Simulation summary

Task: estimate the LDA result for the Zr2VN3(010) surface (Immm, no. 71) (8.9 Å thick film).
Answer: net spin moment 0.00 μ_B/atom

Q: What does MS-PBEl give for substitutional O on the N site in LaRh2B2N (I4/mmm, no. 139) (1-in-5 replacement) (remark: doubtful: it includes the strain energy of another functional's geometry)?
A: The substitution energy E_sub is -1.65 eV.

Task: estimate the HSE06 result for the ordered Sb2Se1.5Te1.5(010) surface (Immm, no. 71) (9.1 Å thick film).
Answer: electronic density of states near the Fermi level (within about 0.2 eV) 0.432 states/eV per atom

Q: What does SevenNet-0 (machine-learned potential) give for ordered Mo0.5W0.5InO4 (P-1, no. 2)?
A: The isotropic aggregate V_S is 2.946 km s⁻¹ and the Debye characteristic temperature from elastic data is 421.6 K.

Q: What does HSE03 give for the Ir7Rh3(010) surface (C2/m, no. 12) (7.6 Å thick film) (remark: doubtful: it includes the strain energy of another functional's geometry)?
A: The γ_surf is 3.24 J/m2.

Task: estimate the PBEsol result for TlNi3O6 (C2/m).
Answer: wavenumber of the lowest-lying optical phonon at the Brillouin zone centre (negative if imaginary) 35.80 cm^-1

Q: What does HSE06 give for MgBe7C4 (P-43m, no. 215)?
A: The isotropic aggregate V_S is 7.813 km s⁻¹ and the Debye characteristic temperature from elastic data is 1311 K.

Q: What does PBEsol+DMFT give for a (110) film of MgCo3Al2 (about 8 Å thick)?
A: The maximum long-time d-shell magnetic moment in the paramagnetic phase is 0.677 Bohr magnetons, the largest instantaneous d-shell magnetic moment is 1.414 Bohr magnetons and the mass enhancement m*/m is 1.954.

Q: What does HSE03 give for the (010) surface of Pd5NiGeSi2 (Amm2) (16.9 Å film)?
A: The calculated electronic band gap is 0.00 eV.

Q: What does MACE-MPA-0 (machine-learned potential) give for Cr3W3Os2S8 (P1)?
A: The Debye characteristic temperature from elastic data is 298.1 K.

Task: estimate the WC result for the (001) surface of ScCu2Si (Cmcm) (9.5 Å film) (remark: doubtful: it includes the strain energy of another functional's geometry).
Answer: γ_surf 2.12 J/m2

Q: What does HSE06 give for a neutral Sc-on-Ga antisite in Sc5Ga2Si (Fmmm) (32-atom cell)?
A: The electronic density of states near the Fermi level (within about 0.4 eV) is 0.685 states/eV per atom.

Task: estimate the LDA result for Zn3PbSe4 (Pm-3m, no. 221).
Answer: bulk modulus 77 GPa

Task: estimate the PBEsol result for the (11-20) surface of HgZn2Te3 (P3m1) (4.4 Å film).
Answer: E_vac − E_VBM 5.27 eV

Task: estimate the HSE06 result for Sc2Rh6B (Fm-3m, no. 225).
Answer: calculated electronic band gap 0.00 eV

Q: What does PBEsol give for a neutral As-on-Se antisite (site 1 of 2) in Sc5AsSe4 (Immm) (30-atom cell, from the pure elements)?
A: The defect formation enthalpy ΔH_f is 0.34 eV.

Task: estimate the LDA result for NaLiTe (Pnma, no. 62) (remark: doubtful: it includes the strain energy of another functional's geometry).
Answer: heat of formation -1.01 eV atom⁻¹

Q: What does r2SCAN give for the CaScNi2Al4(010) surface (Amm2, no. 38) (8.0 Å thick film)?
A: The average nearest-neighbour interatomic distance is 2.506 angstrom, the separation of the film's two opposite outermost atomic planes is 6.595 angstrom and the closest atom–atom distance is 2.389 angstrom.

Q: What does vdW-DF-cx give for the Ta2Nb2Mn(001) surface (I4/mmm, no. 139) (8.1 Å thick film)?
A: The work function is 3.53 eV.

Task: estimate the r2SCAN result for substitutional Cr on the Cu site in a sheet of CuGeO3 (copper metagermanate) (1-in-6 replacement) (remark: doubtful: differences from other cells or methods may come from unequal k-meshes, smearings or other settings).
Answer: maximum spin magnetic moment on a single atom 2.514 Bohr magnetons

Q: What does r2SCAN give for substitutional Cd on the Al site (next to 4 As) in ordered AlP0.25As0.75 (P-4m2, no. 115) (1-in-16 replacement)?
A: The substitution energy E_sub is 1.75 eV.

Q: What does HSE06 give for Ti2Ag3AuGa2 (P4mm)?
A: The V/N is 17.1 A^3/atom.

Q: What does HSE06 give for substitutional Ir on the Co site (site 2 of 3) in Sr2RuCo3Ge4 (C222, no. 21) (1-in-9 replacement)?
A: The substitution energy E_sub is -1.53 eV.

Task: estimate the PBEsol result for CaPb2SnTe4 (P2/m).
Answer: G_VRH 25.14 GPa, Young's modulus E in the Hill approximation 63.42 GPa, Voigt-Reuss-Hill Poisson ratio ν_VRH 0.261, longitudinal wave velocity of the polycrystalline aggregate 3.353 km s⁻¹, isotropic aggregate V_S 1.906 km s⁻¹ and Debye characteristic temperature from elastic data 197.7 K